Calculations on Zr2SiGeO8 (#47) with PBEsol yield a mean electron mass of 0.38 electron masses.
Calculations on SnSi5C6(10-10) surface (#157) (14.3 Å thick layer) with PBE yield a surface energy of 2.36 J/m².
Calculations on Sr2HfSnO6 (#53) with PBE (remark: doubtful: it includes the strain energy of another functional's geometry) yield an energy of formation of -2.76 eV per atom.
With PBE, we obtain for InAl4GaN6 (#8) a mean electron mass of 0.25 electron masses.
Calculations on TiSiO4 (#26) with LDA (remark: doubtful) yield a mean electron mass of 2.19 electron masses.
With LDA, we obtain for Fe3CoB2 (#42) (+1.6% (010) epitaxial strain, {110} in tetragonal indexing) a density of states within about 0.4 eV of the Fermi level of 0.897 states/eV per atom, a spin polarisation near the Fermi level of -10.42 % and a largest spin moment on one atom of 1.596 μB.
Calculations on Ag3In2BiO6 (C2/m) with PBE+D3(BJ) yield a hole mass (harmonic mean over directions) of 1.567 m_e.
Calculations on Mo2S3Te (#8) with PBE+D3(BJ) yield a volume of 19.0 Å³ per atom.